- Co₂Cu₃Ni₃ (space group Pm): LDA total magnetic moment per atom 0.56 μB/atom
- Ni₂Cu₄Al (space group R3m), (0001)-plane biaxial strain: -2.4%: r²SCAN total magnetic moment per atom 0.08 μB/atom